First-principles data

* amorphous SiO2 with 4.1 OH per nm², band of the Si-O stretch of OH bonded to Si (mixed with the motion of the slab's own bonds; the lower in wavenumber of 2 such; 2 modes per cell) at the reacting site after the step O-H* + SiH3(NiPr2) → O-SiH3* + HNiPr2, 1.5 nm² cell: DFT (PBEsol) (remark: such values missed their lab check in r2SCAN+rVV10; one small patch, and a learned potential made the glass; the product may have lower forms) harmonic wavenumber (intensity-weighted mean) 919 cm-1